When gaseous Ir(acac)3 (name: tris(acetylacetonato)iridium) is calculated with G0W0@ωB97X-D3(BJ)//ωB97X-D3(BJ) (remark: not checked against measurements), the binding energy of the occupied level numbered 25 from the HOMO, degenerate sets counted once is 23.7 eV, the binding energy of the occupied level numbered 26 from the HOMO, degenerate sets counted once is 24.4 eV and the binding energy of the occupied level numbered 27 from the HOMO, degenerate sets counted once is 31.3 eV. When gaseous Cr(acac)2 (name: bis(acetylacetonato)chromium) is calculated with G0W0@ωB97X-D3(BJ)//ωB97X-D3(BJ) (remark: not checked against measurements), the binding energy of the occupied level numbered 25 from the HOMO, degenerate sets counted once is 16.3 eV, the binding energy of the occupied level numbered 26 from the HOMO, degenerate sets counted once is 17.1 eV, the binding energy of the occupied level numbered 27 from the HOMO, degenerate sets counted once is 17.9 eV, the binding energy of the occupied level numbered 28 from the HOMO, degenerate sets counted once is 19.1 eV, the binding energy of the occupied level numbered 29 from the HOMO, degenerate sets counted once is 22.5 eV and the binding energy of the occupied level numbered 30 from the HOMO, degenerate sets counted once is 23.8 eV. When gaseous NiF(dmamp) (name: (1-dimethylamino-2-methyl-2-propoxo)fluoronickel) is calculated with G0W0@ωB97X-D3(BJ)//ωB97X-D3(BJ) (remark: not checked against measurements), the binding energy of the occupied level numbered 25 from the HOMO, degenerate sets counted once is 13.9 eV, the binding energy of the occupied level numbered 26 from the HOMO, degenerate sets counted once is 14.2 eV, the binding energy of the occupied level numbered 27 from the HOMO, degenerate sets counted once is 14.5 eV, the binding energy of the occupied level numbered 28 from the HOMO, degenerate sets counted once is 14.6 eV, the binding energy of the occupied level numbered 29 from the HOMO, degenerate sets counted once is 14.7 eV and the binding energy of the occupied level numbered 30 from the HOMO, degenerate sets counted once is 14.7 eV.